First-principles data

Formula & System & Theory & Remark & ε_∞,aa & High-frequency relative permittivity ε_∞ in the b direction & c-axis electronic dielectric constant \\
\hline
B1 MgO with 1 of its Mg atoms replaced by Ge and 1 Mg site left vacant, in 16 formula units & minimum-energy configuration among those sampled, fully optimized, I4/mmm symmetry, a ≤ b ≤ c in pseudocubic notation & LDA & the same calculation in PBEsol on the r2SCAN+rVV10 structure missed its lab check & 3.18 & 3.18 & 3.15 \\
perovskite BaZrO3 with 1 Ba replaced by Zn in a supercell of 8 formula units & relaxed to zero stress, space group P1, pseudocubic lattice a ≤ b ≤ c & PBEsol & the same calculation in PBEsol on the r2SCAN+rVV10 structure missed its lab check & 4.95 & 4.86 & 4.90 \\
RP-phase Ca5Ti4O13 & Cmc21, zero stress, ideal RP cell axes, a ≤ b & PBEsol & the same calculation in PBEsol on the r2SCAN+rVV10 structure missed its lab check & 5.83 & 5.83 & 5.64 \\
RP-phase Sr4Hf3O10 & film with -2% equibiaxial strain in the (001) plane, P21/c symmetry, Ruddlesden-Popper prototype cell axes, a ≤ b & LDA & the same calculation in PBEsol on the r2SCAN+rVV10 structure missed its lab check; the Ruddlesden-Popper cell can't hold tilts that may lower it & 4.30 & 4.30 & 4.36 \\
rutile TiO2 with 1 Sc for Ti and 1 interstitial Li in 16 formula units & lowest arrangement found, stress-free, space group P1, the ideal rutile cell's axes a ≤ b & PBEsol & the same calculation in PBEsol on the r2SCAN+rVV10 structure missed its lab check; the rutile cell can't hold a distortion that may lower it & 6.76 & 6.79 & 8.13 \\
rutile TiO2/SnO2 (100) superlattice & stacking: 7/1 cation planes, applied stress: none, space group: P2/m, reference axes: ideal rutile cell & LDA & the same calculation in PBEsol on the r2SCAN+rVV10 structure missed its lab check; the rutile cell can't hold a distortion that may lower it & 6.80 & 6.98 & 8.25 \\
rutile TiO2 with 4 Ti replaced by P, plus 1 Ti vacancy, per 16 formula units & lowest-energy config. found, stress = 0, SG P1, ideal rutile axes, a ≤ b & LDA & the same calculation in PBEsol on the r2SCAN+rVV10 structure missed its lab check; the rutile cell can't hold a distortion that may lower it & 5.06 & 5.16 & 5.76 \\
perovskite SrTiO3 with 6 Ca for Sr and 6 Hf for Ti in 8 formula units & one quasi-random cell, stress-free, space group P1, pseudocubic axes a ≤ b ≤ c & LDA & the same calculation in PBEsol on the r2SCAN+rVV10 structure missed its lab check & 4.78 & 4.83 & 4.75 \\
rutile TiO2 with 1 In for Ti and 1 interstitial Li in 16 formula units & lowest arrangement found, stress-free, space group P1, the ideal rutile cell's axes a ≤ b & LDA & the same calculation in PBEsol on the r2SCAN+rVV10 structure missed its lab check; the rutile cell can't hold a distortion that may lower it & 6.86 & 6.91 & 8.15 \\
B1 BaO with 1 substitutional Ca on the Ba sublattice per 16-formula-unit supercell & fully optimized at 0 GPa, space group R3m, pseudocubic axes chosen so that a ≤ b ≤ c & PBEsol on r²SCAN+rVV10 geometries & this method missed its lab check & 4.27 & 4.27 & 4.27 \\
perovskite-phase BaZrO3 with 1 tungsten substituted for zirconium and 1 barium vacancy for every 8 formula units & minimum-energy configuration among those sampled, fully optimized, R3m symmetry, a ≤ b ≤ c in pseudocubic notation & LDA & the same calculation in PBEsol on the r2SCAN+rVV10 structure missed its lab check & 5.00 & 5.00 & 5.00 \\
(Bi, Sc) co-substituted perovskite CaTiO3 (1 Bi on Ca sites and 1 Sc on Ti sites per 8 formula units) & space group P1, single quasi-random configuration, relaxed stress-free cell, referred to pseudocubic axes a ≤ b ≤ c & LDA & the same calculation in PBEsol on the r2SCAN+rVV10 structure missed its lab check & 6.22 & 6.27 & 6.16 \\
perovskite SrTiO3 with 4 Sr replaced by Ba in a supercell of 8 formula units & one quasi-random cell, (111) film clamped to the lattice of SrRuO3, space group Cc, pseudocubic axes a ≤ b ≤ c & PBEsol & the same calculation in PBEsol on the r2SCAN+rVV10 structure missed its lab check; for one orientation of the dopants & 6.21 & 6.21 & 6.22 \\